First-principles data

According to LAK on r2SCAN geometries, an O atom (bonded to 1 In and 2 Ga; 3.88 Å from the defect) at an O vacancy (charge 0; the missing O was bonded to 3 In and 1 Zn; nearest metals In at 1.7 Å, Zn at 2.0 Å, In at 2.5 Å, In at 2.9 Å and In at 2.9 Å) in amorphous InGaZnO4 of low density (5.53 g/cm³) (remark: such values missed their lab check; a learned potential made the glass) has a ¹⁷O quadrupolar coupling constant C_Q of 5.61 MHz.